| Compound | Space group | Theory | Result |
|---|---|---|---|
| ZnCrTiS4 | Imma | r2SCAN | largest local spin moment inside an integration sphere 2.77 μB |
| orthorhombic NaBaPaO4 | Imma | r2SCAN | energy above hull (E_hull) 70 meV/atom; cohesive energy E_c 6.16 eV atom⁻¹; ρ 5.88 g/cc; formation energy E_f calculated with spin–orbit coupling (SOC) -3.199 eV atom⁻¹ |